Calculated properties

compound; space group; case; method; DOS within ~0.2 eV of EF [states/eV per atom]
Mg4Ag5Sn; P4/mmm; (110) surface, 7.2 Å film; r²SCAN+D3(BJ)-ATM; 0.383